| Compound | Functional | ΔH_f [eV per atom] | measured |
|---|---|---|---|
| zinc orthosilicate-II | hybrid DFT (HSE06) | -2.2 | Zn2SiO4 (willemite, R-3): formation enthalpy -1636.5 kJ/mol, or -2.423 eV/atom (298 K) |